Computed values

Q: What does DFT (PBEsol) give for a (10-10)-oriented film of NiGe (thickness ≈ 10 Å, Pd substituted for the outermost Ni)?
A: The mean nearest-neighbour (NN) spacing is 2.437 Å, the height difference Δz between the highest and lowest atoms is 8.885 Å and the distance from a substituted site to the nearest host atom in the film is 2.477 Å.

Q: What does hybrid DFT (HSE06) give for the (010) surface of HfSiC2 (Pmc21) (6.2 Å film)?
A: The mean nearest-neighbour (NN) spacing is 1.949 Å, the slab thickness between the outermost nuclei is 3.990 Å and the smallest interatomic separation is 1.897 Å.

Q: What does DFT (PBEsol) give for the (100) RhMnSrGe2 surface (I-4m2, tetragonal) (6.2 Å thick)?
A: The mean nearest-neighbour (NN) spacing is 2.568 Å, the slab thickness between the outermost nuclei is 4.385 Å and the smallest interatomic separation is 2.378 Å.

Q: What does DFT (r2SCAN) give for the (100) Ag8As surface (I4/mmm, tetragonal) (8.7 Å thick)?
A: The mean nearest-neighbour (NN) spacing is 2.788 Å, the slab thickness between the outermost nuclei is 7.123 Å and the smallest interatomic separation is 2.664 Å.